Relaxed structures from a DFT study of an ordered monolayer of the phosphonic acid C11H25O4P (R-PO(OH)2 → RPO3H* + ½ H2, R = 11-hydroxyundecyl) on bare Rh(111)

They can include metastable forms, forms that only their symmetry keeps from distorting, and reference structures, such as a clean host or a free molecule. Many lattices were held, and may come from another functional. Learned potentials proposed many of the starting structures, and made any amorphous part.

A slab (22 C, 48 H, 8 O, 2 P and 28 Rh atoms), relaxed in rev-vdW-DF2 with the first 14 atoms held:
108
Lattice="-6.6964 -6.9591 0 4.0178 -2.3197 0 0 0 42" pbc="T T F"
Rh -2.678 -7.732 1
Rh -4.018 -5.413 1
Rh -1.339 -5.413 1
Rh -2.679 -3.093 1
Rh 0 -3.093 1
Rh 2.679 -3.093 1
Rh 1.339 -0.773 1
Rh -5.357 -6.186 3.187
Rh -2.678 -6.186 3.187
Rh 0 -6.186 3.187
Rh -1.339 -3.866 3.187
Rh 1.339 -3.866 3.187
Rh 0 -1.546 3.187
Rh 2.679 -1.546 3.187
Rh -0.003 -4.643 5.346
Rh -1.342 -2.318 5.345
Rh -2.676 -9.275 5.357
Rh -4.013 -6.951 5.379
Rh -1.335 -6.954 5.4
Rh -2.681 -4.642 5.368
Rh 1.349 -2.317 5.358
Rh -2.665 -7.728 7.534
Rh -2.673 -3.075 7.529
Rh -0.004 -3.102 7.471
Rh 2.653 -3.125 7.538
Rh 1.344 -0.793 7.51
Rh -4.017 -5.413 7.585
Rh -1.329 -5.398 7.568
O 1.313 -0.766 9.626
O 2.749 -3.297 9.656
O -3.903 -5.459 9.751
O -1.337 -5.118 9.76
O -2.82 -7.97 9.905
H -3.797 -7.669 9.933
H 0.152 -5.206 10.05
O -2.871 -3.144 10.059
P -0.028 -0.279 10.186
P -2.706 -4.714 10.326
H 1.022 -2.455 11.661
C 0.097 -0.507 11.959
C -2.651 -4.865 12.138
H -0.676 -2.517 12.123
H -1.737 -6.826 12.176
H -5.721 -6.881 12.28
C 0.271 -1.986 12.324
H -1.779 -4.261 12.449
H -3.466 -6.842 12.499
H -3.543 -4.345 12.535
H 3.233 -2.39 12.456
C -2.537 -6.283 12.711
H 1.678 -4.053 13.573
C 0.683 -2.14 13.785
H 1.609 -1.554 13.959
H -0.01 -4.166 14.075
C -2.256 -6.285 14.222
C 0.917 -3.58 14.225
H -5.319 -5.903 14.253
H -1.333 -5.704 14.415
H -0.08 -1.676 14.439
H -3.016 -8.269 14.661
C -2.088 -7.685 14.817
H -3.064 -5.745 14.754
H -1.667 -3.266 15.556
C 1.349 -3.669 15.686
H 2.272 -3.074 15.827
H 0.658 -5.684 16.043
H -4.767 -7.316 16.232
C -2.435 -2.772 16.183
C -1.725 -7.707 16.304
H 0.586 -3.181 16.323
H -0.8 -7.121 16.464
H 0.232 -0.432 16.704
C -5.535 -6.804 16.845
H -2.511 -7.194 16.891
H -1.021 -4.745 17.543
C -2.013 -2.826 17.65
H -1.088 -2.232 17.784
H -2.714 -4.833 18.025
C -1.787 -4.244 18.165
H 2.558 -1.823 18.201
C -5.125 -6.858 18.317
H 1.239 -4.644 18.272
H -4.198 -6.272 18.465
H 0.868 -1.913 18.693
C 1.795 -1.323 18.829
H -5.892 -6.358 18.938
H -0.408 -6.244 19.499
C -1.369 -4.301 19.635
H -0.44 -3.717 19.775
H -2.105 -6.299 20.009
C -1.163 -5.733 20.124
H -0.839 -1.012 20.15
H -2.13 -3.8 20.26
C 2.222 -1.387 20.296
H -3.543 -7.768 20.435
H 1.493 -3.392 20.698
C 2.434 -2.82 20.785
H 1.463 -0.884 20.923
C -0.726 -5.81 21.574
H 0.232 -5.275 21.721
O -4.596 -4.888 21.916
H -1.485 -5.331 22.224
C 2.903 -2.877 22.225
H 3.849 -2.312 22.34
O -0.923 -1.946 22.58
H -4.158 -4.948 22.783
H 2.143 -2.414 22.886
H -0.563 -1.986 23.484

A slab (22 C, 48 H, 8 O, 2 P and 28 Rh atoms), relaxed in rev-vdW-DF2 with the first 14 atoms held:
108
Lattice="-6.6964 -6.9591 0 4.0178 -2.3197 0 0 0 42" pbc="T T F"
Rh -2.678 -7.732 1
Rh -4.018 -5.413 1
Rh -1.339 -5.413 1
Rh -2.679 -3.093 1
Rh 0 -3.093 1
Rh 2.679 -3.093 1
Rh 1.339 -0.773 1
Rh -5.357 -6.186 3.187
Rh -2.678 -6.186 3.187
Rh 0 -6.186 3.187
Rh -1.339 -3.866 3.187
Rh 1.339 -3.866 3.187
Rh 0 -1.546 3.187
Rh 2.679 -1.546 3.187
Rh -1.343 -6.961 5.349
Rh -2.677 -4.641 5.348
Rh -4.023 -6.965 5.357
Rh 0.004 -4.637 5.369
Rh -1.34 -2.318 5.371
Rh 1.333 -2.321 5.377
Rh 4.016 -2.318 5.379
Rh -4.028 -5.421 7.47
Rh -1.34 -5.44 7.524
Rh -2.691 -3.106 7.517
Rh 2.677 -3.093 7.515
Rh -2.672 -7.719 7.576
Rh 0.006 -3.094 7.562
Rh 1.34 -0.774 7.567
O -2.706 -3.264 9.587
O -0.112 -3.188 9.681
O 1.365 -0.801 9.74
O -1.322 -5.407 9.813
O -2.788 -7.434 9.867
H -2.066 -6.091 10
H -0.125 -0.713 10.101
P -1.408 -3.826 10.156
O 2.9 -2.786 10.221
P -4.017 -8.18 10.403
H -3.695 -3.938 11.799
C -1.556 -3.661 11.942
H -1.526 -2.57 12.117
C -4.188 -7.886 12.185
H -4.337 -6.799 12.303
H 0.411 -1.417 12.341
H -2.824 -5.348 12.415
H -0.674 -4.102 12.436
C -2.87 -4.246 12.468
H -3.218 -8.137 12.658
H 1.481 -2.776 12.68
C 1.354 -1.69 12.847
H -1.306 -6.294 13.724
C -3.175 -3.817 13.9
H 0.854 -5.031 13.96
H -4.534 -5.441 14.307
C 1.225 -1.395 14.346
C -0.502 -6.657 14.394
H -0.914 -1.668 14.406
H -5.509 -7.258 14.496
H -2.371 -4.16 14.578
H -0.002 -3.113 14.847
H 2.131 -1.743 14.881
C -0.027 -2.013 14.973
H -2.972 -6.363 15.648
C -0.818 -6.268 15.834
H -0.776 -5.167 15.938
H -2.223 -7.873 16.166
C -2.178 -6.775 16.302
H 1.638 -4.136 16.392
H -4.046 -4.339 16.503
C -0.226 -1.675 16.452
H -0.199 -0.576 16.582
H -1.58 -3.309 16.88
C -1.547 -2.209 17.008
H 0.62 -2.069 17.047
H -4.639 -6.524 17.571
C -2.486 -6.438 17.757
H -2.437 -5.341 17.899
H -3.893 -8.048 18.047
C -3.847 -6.954 18.213
H 0.06 -4.277 18.338
H -1.694 -6.857 18.407
C 2.216 -4.187 18.475
H 2.262 -3.09 18.616
H -3.204 -3.476 18.816
C 0.865 -4.7 18.97
H -0.994 -2.279 19.107
H -6.315 -6.748 19.471
C -4.157 -6.656 19.678
H -4.111 -5.561 19.839
H 1.139 -1.32 19.94
C -5.523 -7.187 20.104
H -1.579 -4.53 20.231
H -3.372 -7.093 20.323
C 0.568 -4.388 20.437
H 0.585 -3.295 20.602
H -0.814 -6.045 20.71
C -0.784 -4.951 20.876
H 1.379 -4.79 21.073
C -5.843 -6.905 21.559
H -1.799 -8.135 21.761
O 3.553 -2.787 21.83
H -5.09 -7.391 22.21
H -3.085 -4.867 22.158
C -1.129 -4.672 22.332
H -1.126 -3.58 22.522
O -2.385 -5.258 22.715
H 3.331 -2.59 22.758
H -0.383 -5.125 23.007

A slab (22 C, 48 H, 8 O, 2 P and 28 Rh atoms), relaxed in rev-vdW-DF2 with the first 14 atoms held:
108
Lattice="-6.6964 -6.9591 0 4.0178 -2.3197 0 0 0 42" pbc="T T F"
Rh -2.678 -7.732 1
Rh -4.018 -5.413 1
Rh -1.339 -5.413 1
Rh -2.679 -3.093 1
Rh 0 -3.093 1
Rh 2.679 -3.093 1
Rh 1.339 -0.773 1
Rh -5.357 -6.186 3.187
Rh -2.678 -6.186 3.187
Rh 0 -6.186 3.187
Rh -1.339 -3.866 3.187
Rh 1.339 -3.866 3.187
Rh 0 -1.546 3.187
Rh 2.679 -1.546 3.187
Rh -4.016 -6.955 5.333
Rh -0.002 -0.002 5.335
Rh -1.328 -6.95 5.364
Rh -2.677 -4.637 5.367
Rh -0.002 -4.636 5.39
Rh -1.344 -2.322 5.388
Rh 1.34 -2.333 5.375
Rh -5.339 -7.72 7.486
Rh -2.684 -7.741 7.475
Rh -4.051 -5.444 7.536
Rh -2.676 -3.084 7.545
Rh -1.349 -5.426 7.553
Rh 0.012 -3.083 7.568
Rh 2.704 -3.065 7.567
O -4.049 -5.608 9.641
O -1.475 -5.387 9.731
O -0.054 -3.027 9.676
O 3.014 -2.931 9.715
O -2.922 -3.307 9.926
H 0.128 -5.309 9.972
P -2.838 -4.902 10.231
H 2.097 -1.775 10.227
P -0.084 -1.664 10.364
O 1.388 -1.078 10.468
C -2.909 -5.036 12.029
H -1.705 -2.163 12.006
C -0.644 -1.871 12.065
H -2.253 -7.107 12.178
H -4.009 -6.893 12.206
H 0.17 -3.856 12.324
H -1.992 -4.562 12.422
H -3.761 -4.409 12.358
H -0.6 -0.875 12.545
C -3.062 -6.462 12.576
C 0.162 -2.893 12.869
H 1.214 -2.567 12.932
C -3.027 -6.451 14.106
H -1.483 -3.331 14.194
C -0.406 -3.097 14.272
H -2.464 -8.524 14.402
H -2.058 -6.032 14.443
H -4.213 -8.232 14.468
H -3.804 -5.751 14.479
H 0.254 -5.146 14.483
C -3.233 -7.813 14.77
H -0.347 -2.145 14.836
C 0.277 -4.205 15.07
H 1.346 -3.962 15.212
C -3.155 -7.729 16.298
H -1.457 -4.654 16.271
C -0.384 -4.438 16.426
H -2.173 -7.303 16.583
H 0.083 -0.513 16.63
H -3.917 -7.009 16.662
H -3.819 -4.192 16.677
H 2.359 -2.529 16.752
H -0.347 -3.498 17.013
C 3.352 -2.108 17.011
C 0.242 -5.562 17.248
H -2.701 -3.03 17.404
H -1.496 -6.003 18.464
C 3.48 -2.018 18.534
C -0.432 -5.74 18.607
H -2.23 -8.544 18.792
H 0.051 -1.76 18.791
H -3.975 -8.271 18.93
H 2.332 -3.799 18.977
H -3.835 -5.461 19.055
H -0.43 -4.763 19.13
C -0.691 -1.055 19.222
C -3.768 -4.451 19.507
H -2.689 -4.214 19.554
C -0.517 -1.027 20.742
H -1.338 -7.18 20.934
C -0.308 -6.777 20.931
H 0.137 -3.084 20.898
H 0.472 -0.59 20.989
H -1.612 -2.857 21.1
H 2.743 -2.675 21.191
H -0.383 -5.73 21.279
C -0.627 -2.424 21.354
H -3.467 -6.304 21.734
H -2.396 -4.892 21.779
C -3.441 -5.213 21.926
C -0.442 -2.47 22.87
H 0.495 -1.946 23.143
O -0.325 -3.82 23.34
C -3.8 -4.912 23.379
H -1.275 -1.95 23.378
H 0.019 -6.156 23.495
H -4.7 -5.477 23.698
H -1.173 -4.121 23.742
H -2.502 -6.128 24.279
O -2.709 -5.174 24.289

A slab (22 C, 48 H, 8 O, 2 P and 28 Rh atoms), relaxed in rev-vdW-DF2 with the first 14 atoms held:
108
Lattice="-6.6964 -6.9591 0 4.0178 -2.3197 0 0 0 42" pbc="T T F"
Rh -2.678 -7.732 1
Rh -4.018 -5.413 1
Rh -1.339 -5.413 1
Rh -2.679 -3.093 1
Rh 0 -3.093 1
Rh 2.679 -3.093 1
Rh 1.339 -0.773 1
Rh -5.357 -6.186 3.187
Rh -2.678 -6.186 3.187
Rh 0 -6.186 3.187
Rh -1.339 -3.866 3.187
Rh 1.339 -3.866 3.187
Rh 0 -1.546 3.187
Rh 2.679 -1.546 3.187
Rh -1.342 -6.962 5.336
Rh -2.679 -4.633 5.327
Rh -2.687 -9.27 5.377
Rh -4.022 -6.962 5.359
Rh 0.007 -4.631 5.359
Rh -1.337 -2.325 5.408
Rh 1.329 -2.312 5.397
Rh -4.015 -5.393 7.475
Rh -1.349 -5.413 7.458
Rh 2.68 -3.094 7.508
Rh -5.371 -7.722 7.554
Rh -2.678 -7.705 7.567
Rh -2.676 -3.113 7.556
Rh 0.006 -3.103 7.659
O -5.352 -7.313 9.584
O -3.019 -3.501 9.582
O -2.752 -7.267 9.663
O 0.245 -3.363 9.85
H -1.673 -5.964 10.241
P -4.079 -7.588 10.388
P 0.266 -4.788 10.455
H 1.706 -2.577 10.469
O -1.173 -5.343 10.85
O 2.539 -2.153 10.856
H -4.023 -5.512 11.41
C -4.02 -6.532 11.84
H -1.93 -2.014 11.912
C 1.058 -4.694 12.075
H -3.021 -6.666 12.29
H -6.11 -6.654 12.447
H -2.883 -3.416 12.438
H 0.206 -2.79 12.67
C -5.106 -6.652 12.909
C 0.313 -3.81 13.084
H -0.713 -4.2 13.224
H -1.053 -6.854 13.296
H -5.005 -7.613 13.448
C -4.95 -5.474 13.873
H -3.905 -5.457 14.244
H 2.038 -3.33 14.297
C 1.017 -3.735 14.44
H -2.927 -7.8 14.742
H 1.147 -4.758 14.846
H 0.112 -1.862 15.027
C -1.87 -7.76 15.075
H -1.81 -5.609 15.265
C 0.262 -2.874 15.452
H -0.753 -3.29 15.602
H -5.729 -6.338 15.704
C -1.63 -6.497 15.903
H -0.557 -6.451 16.178
H 1.982 -2.343 16.651
C 0.962 -2.746 16.805
H -3.546 -6.423 16.921
C -2.467 -6.386 17.173
H 1.098 -3.753 17.248
H -2.412 -4.225 17.345
H 0.056 -0.857 17.318
H -2.274 -7.267 17.817
C 0.21 -1.848 17.788
C -2.161 -5.112 17.961
H -0.802 -2.257 17.962
H -1.069 -5.055 18.143
H 1.957 -1.309 18.94
H -3.989 -5.056 19.125
C 0.921 -1.65 19.127
C -2.894 -5.045 19.296
H -2.566 -8.965 19.464
H 1.011 -2.623 19.65
H 1.166 -5.221 19.662
H -2.671 -5.966 19.869
C 0.22 -0.634 20.028
C -2.526 -3.836 20.161
H -1.423 -3.771 20.249
H -0.812 -0.972 20.242
H -4.681 -7.101 21.119
C -5.746 -7.295 21.339
H -2.243 -7.529 21.385
H -0.229 -6.364 21.455
C -3.149 -3.955 21.55
H -2.792 -4.89 22.022
H 0.93 -1.229 21.995
C -2.307 -8.4 22.064
H 0.709 -4.183 22.146
H -3.38 -8.552 22.268
C 1.181 -5.12 22.489
H -1.746 -2.619 22.55
H -4.517 -5.846 23.246
C -1.588 -8.026 23.359
O -1.881 -6.658 23.712
H -1.024 -6.181 23.813
O 0.649 -5.355 23.815
H -5.932 -6.367 24.184
H -2.827 -3.729 24.24

A slab (22 C, 48 H, 8 O, 2 P and 28 Rh atoms), relaxed in rev-vdW-DF2 with the first 14 atoms held:
108
Lattice="-6.6964 -6.9591 0 4.0178 -2.3197 0 0 0 42" pbc="T T F"
Rh -2.678 -7.732 1
Rh -4.018 -5.413 1
Rh -1.339 -5.413 1
Rh -2.679 -3.093 1
Rh 0 -3.093 1
Rh 2.679 -3.093 1
Rh 1.339 -0.773 1
Rh -5.357 -6.186 3.187
Rh -2.678 -6.186 3.187
Rh 0 -6.186 3.187
Rh -1.339 -3.866 3.187
Rh 1.339 -3.866 3.187
Rh 0 -1.546 3.187
Rh 2.679 -1.546 3.187
Rh 0.001 -4.643 5.34
Rh -1.334 -2.318 5.327
Rh -2.677 -9.275 5.371
Rh -4.021 -6.957 5.384
Rh -1.329 -6.951 5.402
Rh -2.68 -4.649 5.36
Rh 1.35 -2.315 5.375
Rh -2.677 -7.739 7.506
Rh -2.679 -3.09 7.474
Rh -0.008 -3.113 7.481
Rh 2.656 -3.125 7.537
Rh -4.018 -5.425 7.6
Rh -1.324 -5.402 7.58
Rh 1.34 -0.784 7.581
O 2.676 -3.629 9.574
O -3.809 -5.621 9.693
O -1.298 -4.958 9.687
O 1.209 -0.881 9.704
H -4.043 -8.161 10.344
H 0.094 -5.45 10.359
P -2.658 -4.945 10.444
P -0.171 -0.732 10.38
O -3.143 -8.483 10.704
O -3.079 -3.462 10.823
H 0.163 -2.665 11.648
H -1.888 -6.753 11.704
C -0.039 -1.617 11.94
C -2.304 -5.775 12.002
H 1.859 -4.159 12.277
H -4.342 -6.385 12.408
H -1.489 -5.204 12.484
H 0.869 -1.251 12.454
C -1.267 -1.542 12.852
C -3.478 -5.974 12.963
H 2.596 -2.821 13.192
H -3.804 -5.001 13.376
H -2.795 -7.899 13.656
H -0.849 -3.484 13.69
C -3.098 -6.93 14.098
C -1.108 -2.471 14.055
H 0.805 -5.2 14.328
H -5.13 -7.494 14.587
H -2.2 -6.544 14.62
H -0.241 -2.146 14.664
C -2.346 -2.57 14.945
C -4.215 -7.16 15.116
H 1.417 -3.893 15.353
H -4.482 -6.199 15.598
H -1.888 -4.553 15.663
H 3.105 -2.189 15.703
C -2.15 -3.564 16.088
C -3.853 -8.188 16.189
H -0.226 -6.334 16.414
H -2.935 -7.862 16.718
H -1.271 -3.258 16.69
H 0.808 -1.78 16.675
C -3.357 -3.72 17.011
C 1.727 -1.461 17.207
H 0.409 -5.062 17.464
H -5.228 -7.46 17.696
H -2.866 -5.727 17.651
H 2.338 -3.457 17.785
C -3.118 -4.752 18.113
C 2.072 -2.499 18.274
H -1.179 -7.547 18.476
H -2.223 -4.459 18.697
H 0.033 -3.062 18.726
H 2.983 -2.179 18.818
C -4.302 -4.932 19.06
C 0.939 -2.735 19.274
H -0.537 -6.282 19.527
H -3.768 -6.934 19.681
H 0.663 -1.777 19.755
H 1.566 -4.718 19.863
C -4.044 -5.971 20.151
C 1.276 -3.767 20.35
H -6.119 -6.518 20.466
H -0.769 -4.372 20.747
H -3.167 -5.665 20.753
H 2.167 -3.437 20.918
C -5.252 -6.181 21.066
C 0.114 -4.019 21.314
H -1.518 -7.537 21.532
H 2.055 -1.201 21.718
H -0.18 -3.078 21.811
H -3.149 -3.651 21.892
C -4.994 -7.211 22.157
C 0.457 -5.058 22.366
H -4.199 -6.846 22.841
O 0.518 -0.602 22.893
O -0.749 -5.383 23.096
H 1.23 -4.665 23.053
H -2.543 -9.064 23.267
H -0.489 -5.875 23.896

A slab (11 C, 24 H, 4 O, 1 P and 16 Rh atoms), relaxed in rev-vdW-DF2 with the first 8 atoms held:
56
Lattice="-2.6785 -4.6394 0 4.0178 -2.3197 0 0 0 42" pbc="T T F"
Rh 1.339 -5.413 1
Rh 0 -3.093 1
Rh 2.679 -3.093 1
Rh 1.339 -0.773 1
Rh -1.339 -3.866 3.187
Rh 1.339 -3.866 3.187
Rh 0 -1.547 3.187
Rh 2.679 -1.547 3.187
Rh 0.001 -4.645 5.352
Rh -1.335 -2.322 5.353
Rh 1.346 -2.321 5.367
Rh 0.006 -0.016 5.382
Rh 1.352 -5.41 7.489
Rh 0 -3.104 7.511
Rh -1.321 -5.393 7.565
Rh 2.686 -3.109 7.55
O -1.044 -5.38 9.669
O 2.537 -3.173 9.685
H -0.572 -1.998 10.176
O 0.137 -2.718 10.348
P 1.613 -2.117 10.332
H 1.533 -6.196 11.552
H 0.599 -4.804 12.119
C 2.13 -1.992 12.052
C 0.769 -5.882 12.289
H 2.208 -3.036 12.406
H 1.307 -1.527 12.623
H -0.773 -2.986 13.34
C 1.279 -6.137 13.712
H 0.214 -0.246 13.81
C -1.552 -2.95 14.128
H 2.137 -4.215 14.195
H 0.451 -5.984 14.432
H 0.928 -2.33 15.164
H -0.546 -4.395 15.386
C -0.945 -3.367 15.469
C 0.159 -2.43 15.956
H -0.259 -1.415 16.101
H -1.746 -3.418 16.233
H 2.668 -1.798 16.922
H 1.273 -3.896 17.091
C 0.833 -2.893 17.248
C 1.92 -1.932 17.728
H 1.479 -0.931 17.895
H 0.074 -3.017 18.045
H 1.776 -5.921 18.598
H 3.08 -3.389 18.83
C 2.639 -2.388 18.999
C 1.056 -6.049 19.428
H 0.617 -5.053 19.624
H 1.897 -2.515 19.813
H 0.902 -0.561 20.496
C -2.191 -4.191 20.657
O -1.052 -3.358 20.945
H -1.382 -2.464 21.159
H 1.155 -6.563 21.538

A slab (11 C, 24 H, 4 O, 1 P and 16 Rh atoms), relaxed in rev-vdW-DF2 with the first 8 atoms held:
56
Lattice="-2.6785 -4.6394 0 4.0178 -2.3197 0 0 0 42" pbc="T T F"
Rh 1.339 -5.413 1
Rh 0 -3.093 1
Rh 2.679 -3.093 1
Rh 1.339 -0.773 1
Rh -1.339 -3.866 3.187
Rh 1.339 -3.866 3.187
Rh 0 -1.547 3.187
Rh 2.679 -1.547 3.187
Rh -2.675 -4.641 5.354
Rh 0.008 -4.639 5.364
Rh -1.339 -2.33 5.385
Rh 1.338 -2.321 5.352
Rh 2.695 -3.087 7.51
Rh 1.34 -0.777 7.487
Rh 1.336 -5.431 7.558
Rh 0.018 -3.083 7.552
O 1.081 -5.478 9.663
O 0.17 -3.046 9.693
H -0.742 -1.901 10.192
P 1.091 -4.107 10.337
O 2.566 -3.506 10.378
H -1.525 -4.67 11.539
C 0.559 -4.254 12.05
H 2.077 -1.435 12.093
C -0.765 -4.997 12.275
H 0.488 -3.215 12.419
H 1.378 -4.732 12.616
H 3.45 -3.25 13.33
C -1.274 -4.753 13.701
H -1.542 -3.685 13.808
C 0.214 -0.977 14.114
H 0.537 -2.034 14.171
H -0.445 -4.917 14.418
H 1.757 -3.92 15.155
H 0.559 -6.499 15.39
C 3.634 -2.89 15.462
C 2.529 -3.828 15.946
H -1.073 -2.526 16.082
H 0.421 -0.528 16.222
H 0.024 -4.465 16.913
H 1.421 -2.367 17.094
C 1.859 -3.373 17.244
C 0.772 -4.335 17.72
H 1.212 -5.337 17.883
H 2.621 -3.255 18.039
H -1.766 -4.986 18.59
H -0.388 -2.881 18.829
C 0.053 -3.883 18.993
C -1.043 -4.862 19.418
H 2.074 -1.22 19.609
H 0.795 -3.761 19.807
H 1.789 -5.718 20.494
C -1.81 -4.406 20.652
O -0.267 -0.604 20.942
H 0.067 -1.494 21.162
H -1.136 -4.353 21.53

A slab (11 C, 24 H, 4 O, 1 P and 16 Rh atoms), relaxed in rev-vdW-DF2 with the first 8 atoms held:
56
Lattice="-2.6785 -4.6394 0 4.0178 -2.3197 0 0 0 42" pbc="T T F"
Rh 1.339 -5.413 1
Rh 0 -3.093 1
Rh 2.679 -3.093 1
Rh 1.339 -0.773 1
Rh -1.339 -3.866 3.187
Rh 1.339 -3.866 3.187
Rh 0 -1.547 3.187
Rh 2.679 -1.547 3.187
Rh -2.678 -4.638 5.362
Rh 0.016 -4.637 5.374
Rh -1.337 -2.323 5.367
Rh 1.344 -2.321 5.352
Rh 0.013 -3.097 7.524
Rh 2.69 -3.083 7.536
Rh 1.347 -0.778 7.479
Rh 1.329 -5.439 7.573
O 1.478 -5.592 9.73
O 0.022 -2.877 9.672
O 2.489 -3.238 9.948
H 1.488 -2.988 9.959
P -1.348 -2.488 10.254
H 0.768 -1.694 11.905
C -1.181 -2.649 12.045
H -0.931 -3.71 12.227
H 1.856 -4.781 12.519
H 3.54 -3.004 12.636
C -0.09 -1.719 12.604
H -0.38 -5.742 13.734
H 0.822 -3.17 13.922
C 0.421 -2.139 13.982
C 1.509 -1.203 14.508
H -1.591 -4.826 14.643
H -0.418 -2.184 14.705
H 1.317 -5.212 15.529
H 2.589 -2.673 15.67
C 2.153 -1.666 15.814
C 0.553 -5.35 16.322
H 0.11 -4.349 16.488
H 1.371 -1.786 16.59
H -0.936 -2.411 17.295
H -2.333 -4.501 17.436
C 1.239 -5.822 17.604
C 2.321 -4.858 18.091
H 1.878 -3.855 18.243
H 0.484 -5.958 18.402
H 0.844 -1.921 19.017
H -0.579 -4.001 19.236
C -1.007 -2.991 19.378
C 0.092 -2.024 19.822
H -0.327 -1.014 19.988
H -1.763 -3.102 20.179
H 1.211 -3.502 20.934
C 0.805 -2.482 21.079
O 1.871 -1.547 21.353
H 0.097 -2.524 21.93
H 2.39 -1.88 22.108

A slab (11 C, 24 H, 4 O, 1 P and 16 Rh atoms), relaxed in rev-vdW-DF2 with the first 8 atoms held:
56
Lattice="2.6785 4.6394 0 -5.3571 0 0 0 0 42" pbc="T T F"
Rh -2.679 1.546 1
Rh 0 1.546 1
Rh -1.339 3.866 1
Rh 1.339 3.866 1
Rh -4.018 0.773 3.187
Rh -1.339 0.773 3.187
Rh -2.679 3.093 3.187
Rh 0 3.093 3.187
Rh -2.679 0.014 5.363
Rh -0.004 0.003 5.367
Rh -1.328 2.319 5.375
Rh 1.34 2.322 5.368
Rh -2.663 1.554 7.545
Rh -1.337 3.869 7.488
Rh 1.322 3.874 7.526
Rh 0 1.537 7.588
O -2.598 1.771 9.637
O 0.181 1.422 9.82
O 1.128 3.756 9.962
H 1.838 4.445 10.102
P -3.925 2.181 10.263
H -1.78 3.072 11.814
C -3.675 2.039 12.047
H -3.358 0.991 12.202
H 0.722 2.175 12.573
C -2.593 3.004 12.562
H -3.021 4.021 12.655
H -0.26 3.838 13.706
H -1.497 1.585 13.759
C -2 2.562 13.901
C -1.003 3.566 14.482
H -2.809 2.38 14.634
H -1.531 4.508 14.731
H 0.275 2.118 15.449
H 1.429 4.379 15.517
C -0.267 3.047 15.716
C 0.721 4.054 16.305
H -1 2.752 16.491
H -2.504 0.329 16.611
H -3.29 2.606 17.177
H -4.864 0.237 17.313
C 1.507 3.507 17.496
C 2.479 4.521 18.101
H 0.803 3.159 18.275
H -0.762 0.773 18.439
H -3.077 0.693 19.03
H -1.525 3.06 18.956
C -2.07 3.97 19.276
C -3.754 0.35 19.833
H -2.76 3.655 20.079
H -4.31 1.24 20.188
H 0.276 3.508 20.652
C -0.231 4.434 20.972
O -1.85 0.682 21.374
H -2.254 1.5 21.721
H -0.872 4.176 21.838

A slab (11 C, 24 H, 4 O, 1 P and 20 Rh atoms), relaxed in rev-vdW-DF2 with the first 10 atoms held:
60
Lattice="-5.3571 -4.6394 0 4.0178 -2.3197 0 0 0 42" pbc="T T F"
Rh -1.339 -5.413 1
Rh -2.679 -3.093 1
Rh 0 -3.093 1
Rh 2.679 -3.093 1
Rh 1.339 -0.773 1
Rh -4.018 -3.866 3.187
Rh -1.339 -3.866 3.187
Rh 1.339 -3.866 3.187
Rh 0 -1.547 3.187
Rh 2.679 -1.547 3.187
Rh 1.336 -2.321 5.34
Rh -1.336 -6.954 5.358
Rh -0.001 -4.655 5.393
Rh -2.673 -4.636 5.37
Rh -1.344 -2.326 5.351
Rh 0.022 -3.071 7.505
Rh 2.684 -3.088 7.504
Rh 1.331 -0.793 7.513
Rh -1.335 -5.428 7.581
Rh -2.664 -3.067 7.573
O -1.476 -5.471 9.714
O -2.347 -3.026 9.657
H -4.526 -4.248 10.288
P -2.335 -4.374 10.388
O -3.815 -4.935 10.552
H 0.405 -3.927 11.355
H -0.417 -2.393 11.629
C -1.657 -4.13 12.037
C -0.298 -3.412 12.037
H -1.576 -5.132 12.495
H -2.401 -3.567 12.63
H 2.357 -3.08 12.864
H 1.489 -1.575 13.179
C 0.287 -3.352 13.45
C 1.621 -2.611 13.546
H 0.413 -4.383 13.838
H -0.445 -2.869 14.129
H -5.129 -4.599 14.441
H -2.005 -5.434 14.799
C 2.172 -2.598 14.974
C -1.865 -6.482 15.126
H 2.306 -3.641 15.322
H 1.417 -2.151 15.652
H -3.273 -3.812 15.983
H -0.167 -4.663 16.345
C -1.31 -6.487 16.552
C -0.003 -5.705 16.681
H 0.187 -0.572 16.885
H -2.067 -6.056 17.238
H -1.396 -2.995 17.448
H 1.7 -3.85 17.86
C -3.433 -3.368 18.093
C -2.126 -2.575 18.167
H -3.256 -4.409 18.431
H -0.153 -5.255 18.795
H -0.269 -1.037 19.378
C -1.492 -2.576 19.551
O -0.174 -1.992 19.554
H -1.348 -3.609 19.91
H -2.147 -2.058 20.277

A slab (11 C, 24 H, 4 O, 1 P and 20 Rh atoms), relaxed in rev-vdW-DF2 with the first 10 atoms held:
60
Lattice="-5.3571 -4.6394 0 4.0178 -2.3197 0 0 0 42" pbc="T T F"
Rh -1.339 -5.413 1
Rh -2.679 -3.093 1
Rh 0 -3.093 1
Rh 2.679 -3.093 1
Rh 1.339 -0.773 1
Rh -4.018 -3.866 3.187
Rh -1.339 -3.866 3.187
Rh 1.339 -3.866 3.187
Rh 0 -1.547 3.187
Rh 2.679 -1.547 3.187
Rh 1.336 -2.319 5.341
Rh -1.337 -6.954 5.361
Rh -0.003 -4.654 5.388
Rh -2.675 -4.638 5.371
Rh -1.345 -2.326 5.35
Rh 0.017 -3.073 7.502
Rh 2.68 -3.091 7.5
Rh 1.328 -0.795 7.527
Rh -1.336 -5.426 7.579
Rh -2.668 -3.066 7.565
O -1.466 -5.459 9.741
O -2.437 -3.053 9.652
H -4.604 -4.348 10.201
O -3.889 -5.068 10.331
P -2.428 -4.418 10.346
H -0.849 -2.357 11.486
H 0.162 -3.711 11.99
C -1.985 -4.109 12.068
C -0.775 -3.173 12.227
H -2.879 -3.643 12.52
H -1.843 -5.077 12.583
H 0.306 -0.779 12.987
C -0.719 -2.566 13.631
H 1.376 -1.996 13.69
H -1.697 -2.089 13.843
C 0.381 -1.52 13.807
H -0.606 -3.365 14.391
H -4.074 -3.622 14.527
H -2.98 -4.816 15.237
C 0.303 -0.802 15.156
C -3.987 -4.364 15.346
H 3.318 -2.661 15.261
H 0.929 -4.156 15.993
H 0.376 -1.545 15.975
C -4.074 -3.636 16.688
H -1.064 -5.51 16.804
C 1.004 -4.865 16.842
H -2.007 -2.999 16.766
H 1.947 -2.332 17.404
H -3.97 -4.363 17.516
C 0.897 -4.082 18.152
H -0.108 -3.62 18.217
C 1.976 -3.005 18.281
H -1.041 -1.154 18.276
H 0.963 -4.785 19.004
C 1.833 -2.166 19.538
H 0.876 -1.611 19.521
O -2.416 -5.883 19.594
H -2.621 -5.195 20.253
H 1.831 -2.821 20.434
